{"compound": "YPdAl5", "space_group": "P4/mmm", "system": "on the lattice of YNiAl5", "method": "r²SCAN", "ρ(300 K) [μΩ-cm]": 9.4}
{"compound": "HfMn2Ti8Zr", "space_group": "P-1", "method": "HSE", "electronic density of states near the Fermi level (within about 0.4 eV) [states/eV per atom]": 0.522, "alloy formation enthalpy from the C2/m parent compounds ZrTi4Mn and HfTi4Mn [meV atom⁻¹]": 0.069}
{"compound": "MgO2Zn", "space_group": "Pmmn", "method": "r²SCAN", "average lattice thermal conductivity at 300 K [W m⁻¹ K⁻¹]": 13.39, "κl,avg (300 K, no isotope scattering) [W m⁻¹ K⁻¹]": 13.61}
{"compound": "Br3Te", "space_group": "Cm", "system": "P = 1 GPa", "method": "optB88-vdW", "average volume per atom [A^3/atom]": 32.7}